Cu9Al16 in Fm-3m
functional: r2SCAN
transparency bandwidth above the lowest plasmon energy: 0.00 eV
width of the energy window where the principal components of Re ε differ in sign: 0.00 eV
C* (CIE L*C*h): 19
CIELAB L*: 74
a*: -10
CIE 1976 colour parameter b*: -17